{"formula": "hcp Au", "xc": "HSE03", "density of states within about 0.2 eV of the Fermi energy [states/eV per atom]": 0.256, "Fermi velocity averaged over the Fermi surface [10⁵ m/s]": 15.20}